{"formula": "tetragonal V2MnFe", "sg": "P4/mmm", "xc": "r²SCAN", "L*": 76, "CIELAB red-green coordinate a*": -1, "CIELAB yellow-blue coordinate b*": 0.00, "CIELAB chroma C*": 1}
{"formula": "tetragonal ordered Ca4As2.5P0.5", "sg": "I-4", "xc": "r2SCAN+rVV10", "heat of formation [eV/atom]": -1.33}